DFT results

| Crystal | Space group | Case | Theory | Remark | Result | expt. |
|---|---|---|---|---|---|---|
| Ba4SSe3 | R-3m | - | r2SCAN meta-GGA | - | volume 35.8 Å³/atom | - |
| Ag1 F6 Sn1 | P1̄, No. 2 | +3% biaxial strain parallel to (001) | r2SCAN meta-GGA | without LO-TO splitting | top optical phonon 598 cm-1 | - |
| Li2 Sb1 Se4 Y1 | P2/m, No. 10 | - | WC | - | computed band gap 1.05 eV | - |
| ordered Hf₀.₅Ti₀.₅Au | P4mm, No. 99 | - | PET-MAD-S 1.6 (machine-learned potential) | - | elastic constant C44 89.51 GPa; Poisson's ratio (Hill average) 0.308; longitudinal speed of sound in a polycrystal 3.873 km/s; transverse speed of sound in a polycrystal 2.041 km/s; elastic Debye temperature 258.6 K | - |
| fergusonite lutetium orthoniobate | - | +1.6% strain applied along the [100] axis | r2SCAN meta-GGA | - | lowest optical phonon at the zone centre (negative if imaginary) 111.5 cm⁻¹; mean electronic relative permittivity 4.600; long-wavelength refractive index (mean over directions) 2.145 | - |
| Al1 Cu5 Hf1 | P4/mmm, No. 123 | - | HSE12s | - | computed band gap 0.00 eV | - |
| Ir2InSn | P4/mmm | - | HSE06 hybrid DFT | - | volume 16.7 Å³/atom | - |
| Al3 As5 Ga1 Tl1 | Imm2, No. 44 | - | DFT (PBEsol) | - | mean electron mass 0.05 m_e | - |
| Ag3 Nb1 S2 Se1 Te1 | Cm, No. 8 | - | M06-SX | - | computed band gap 2.36 eV | - |
| ordered Sn₀.₅Ge₀.₅ | Imm2, No. 44 | sheared by +2.25% between the [010] and [100] axes | DFT (PBEsol) | - | lowest optical phonon at the zone centre (negative if imaginary) 31.54 cm⁻¹ | - |
| Ag1 Cu1 Mg1 Se2 | P2/c, No. 13 | - | MACE-MPA-0 (machine-learned potential) | - | energy of formation -0.47 eV/atom | - |
| Cs2LiTlCl6 | Fm-3m | +1.5% biaxial strain in the (001) plane, other dimensions held | r2SCAN meta-GGA | - | lowest optical phonon at the zone centre (negative if imaginary) 44.39 cm⁻¹; mean electronic relative permittivity 3.133; long-wavelength refractive index (mean over directions) 1.770 | - |
| Al1 Cr1 Ni1 Ti1 | F4̄3m, No. 216 | - | PBEsol+DMFT | - | largest lasting moment of a d shell in the paramagnet 2.276 μB; largest instantaneous moment of a d shell 2.834 μB | - |
| Ag1 W5 | Cmmm, No. 65 | -1% biaxial strain parallel to (001) | r2SCAN meta-GGA | - | longest distance from W to its first shell of neighbours 3.227 Å; strain normal to the (001) plane 0.903 % | - |
| Na1 O2 Y1 | R3̄m, No. 166 | using the YCuO₂ cell parameters | r2SCAN+D3(BJ)-ATM | - | lowest optical phonon at the zone centre (negative if imaginary) -197.2 cm⁻¹; mean electronic relative permittivity 3.515; long-wavelength refractive index (mean over directions) 1.875; birefringence (extraordinary less ordinary index) -0.275 | - |
| ordered Ge₀.₂₅Si₀.₇₅ | P3m1, No. 156 | at 8 GPa | r2SCAN meta-GGA | doubtful: two programs disagree under PBEsol | mean lattice thermal conductivity at 300 K 82.58 W/(m K); lattice thermal conductivity across the c axis at 300 K 93.90 W/(m K); lattice thermal conductivity along the c axis at 300 K 59.94 W/(m K); mean lattice thermal conductivity at 300 K with a single isotope of each element 94.06 W/(m K) | Ge0.25Si0.75 (alloy, amorphous): thermal conductivity 0.76 W/(m K) (298 K, cross-plane, sputtered film), thermal conductivity 0.76 W/(m K) (298 K, sputtered film, out-of-plane) |